Task: estimate the PBEsol result for cubic Ba2SrSeO6 in No. 225.
Answer: B0 116 GPa